First-principles data

ZrCuSiAs-type LaMnAsO (P4/nmm), at 4 GPa by DFT (PBEsol) (remark: doubtful: the gap is so narrow that the bands may be inverted) -> reciprocal of the direction-averaged inverse hole effective mass 0.530 m0
MnCoPtNi5 (Pmmm, #47) by DFT (PBE) -> density of states within about 0.2 eV of the Fermi energy 1.249 states/eV per atom, spin polarization near the Fermi level -49.38 %, maximum spin magnetic moment on a single atom 3.358 μ_B
Au2AgIn (P-6m2, #187) by PET-OMat-S (machine-learned potential) -> polycrystalline shear modulus in the Voigt-Reuss-Hill approximation 12.64 GPa, Hill-averaged Young's modulus 35.70 GPa, C11 67.52 GPa, C12 61.59 GPa, C13 54.47 GPa, C33 177.2 GPa
ordered W0.75Mo0.25O3 (Pmm2, #25), (001)-plane biaxial strain: -3% by DFT (PBEsol) -> lattice constant a 5.160 Å, lattice parameter b 10.32 Å, c 4.083 Å, D_calc 6.409 g/cm^3, mean nearest-neighbour (NN) spacing 1.799 Å, shortest bond length from Mo to its first coordination sphere 1.706 Å
Sc2GaN3 (I4/mmm, #139) by HSEsol -> calculated band gap 1.48 eV
In4GaAl2P7 (R3m, #160), -1% [0001] uniaxial strain by GFN1-xTB (tight binding) -> E_strain 0.703 meV/atom, uniaxial tensile stress (negative in compression) -0.994 GPa
Fe2Co3Ni3 (Pmmm), +4.5% biaxial strain in the (001) plane by DFT (PBEsol) -> V/N 10.8 Å³/atom
MoReS4 (Pmma, #51) by DFT-LDA -> density of states within about 0.4 eV of the Fermi energy 0.410 states/eV per atom
ordered GaTe0.25Se0.75 (P3m1, #156), at 3 GPa by PBE+D3(BJ) -> calculated smallest valence-to-conduction band gap at the same k-point 0.543 eV
ordered W0.5Mo0.5STe (Cm, #8) by r2SCAN+D3(BJ) -> electron band mass 0.56 m0
CdCoF4 (Cmmm, #65), in the unit cell of MgCoF4 by DFT (PBEsol) -> mean nearest-neighbour (NN) spacing 1.942 Å, average of the 6 shortest interatomic distances from the Cd site 2.102 Å
Co2AgCu (P-6m2) by SevenNet-0 (machine-learned potential) -> bulk modulus B 145 GPa
KBaSnNbO6 (F-43m, #216) by MACE-MPA-0 (machine-learned potential) -> longitudinal sound speed in the polycrystalline material 6.685 km s⁻¹, polycrystalline transverse sound velocity 3.932 km s⁻¹, Debye temperature derived from elastic moduli 538.6 K
Ge3Si3N8 (P-6), +1% uniaxial strain along [0001] by PET-OMat-S (machine-learned potential) -> V/N 11.7 Å³/atom
Ca3Os2MnO9 (Cmcm, #63) by PBE+U -> maximum spin magnetic moment on a single atom 4.410 μ_B
ferrous iodide (P-3m1, #164), +2% [11-20] uniaxial strain by LDA (VWN) -> net magnetization 0.00 μB/atom